Within LDA, GdAl2 (Fd-3m) is found to have a net moment of 2.50 μB/atom. Measurements on it find a saturation moment per atom of 2.32 μB (C15).

Fe3Al2Ge (P-3m1) was studied in GGA-PBEsol, where its net moment equals 0.17 μB/atom.

Within GGA-PBEsol, Fe4Pd3Ni (I4/mmm) (under biaxial strain of -0.8% in the (001) plane) is found to have a net moment of 1.61 μB/atom.

Within GGA-PBEsol, MnRuSi2 (P2_1) (in the MnFeSi2 lattice) is found to have a net moment of 0.10 μB/atom.

Within HSE, wolframite-type MnMoO4 (P2/c) (on the lattice of MgMoO4) is found to have a net moment of 0.83 μB/atom.

BaCu3O4 (Cmmm) was studied in EV93 (remark: doubtful), where its net moment equals 0.12 μB/atom.

FeNi4 (I4/m) was studied in HSE12, where its net moment equals 1.27 μB/atom. Experiment gives FeNi4 (fcc, Fm-3m) a saturation moment per atom of 1 μB (0 K).

Within N12, MnNi2 (C2/m) is found to have a net moment of 0.00 μB/atom.

Sc6CoNi (Pmmm) was studied in r²SCAN (remark: doubtful), where its net moment equals 0.56 μB/atom.

Within PBEsol+SOC, CoGaGe (P4/nmm) (under biaxial strain of -2.4% in the (001) plane) is found to have a net moment of 0.12 μB/atom.

WCr2PtC (P4/mmm) was studied in LDA, where its net moment equals 0.00 μB/atom.

Within HSE, Pt2NiAgCo8 (P2/m) (+2% uniaxial deformation along [010]) is found to have a net moment of 1.47 μB/atom.